- Ga3InAs3Sb [Cm, no. 8], uniaxial [001] strain of +3%: LDA volume 25.6 Å³ per atom